We ran HSE06 ΔSCF on a Si atom (bonded to 1 F at 1.59 Å and 3 C at 1.86 to 1.87 Å; bonded to the added F; 0.3 Å into the 4H-SiC from the interface) at a Si dangling bond (backed by three C) with added F (charge 0; 0.5 Å into the amorphous SiO2 from the interface) in a stack of SiO$_2$/4H-SiC(1$\bar{1}$00) (remark: atoms' shifts narrowly missed their lab check; one small model of the interface; the frozen core made Si's shifts 12% too large in test molecules) and found that its defect-induced shift in the Si 2p binding energy of the same atom is 0.90 eV.
When a Si atom (bonded to 4 O at 1.60 to 1.63 Å; 5.1 Å into the amorphous SiO2 from the interface) in a stack of amorphous SiO$_2$ film on a β-Ga$_2$O$_3$(010) substrate is calculated with r2SCAN ΔSCF on HSE06 geometries (remark: atoms' shifts narrowly missed their lab check; one small model of the interface; the frozen core made Si's shifts 12% too large in test molecules), the Si 2p chemical shift from the average binding energy in the bulk-like region of the amorphous SiO$_2$ is 0.17 eV.